Cs2HfI4Br2 (P42/mnm) by r2SCAN+rVV10 → compression modulus 14 GPa